First-principles data

Sr2Sb2BiP [Imma] was studied in RPBE (remark: doubtful: it includes the strain energy of another functional's geometry), where its enthalpy of mixing ΔH$_{mix}$ from the P4/nmm end members SrSbP and SrSbBi equals 35.41 meV/atom.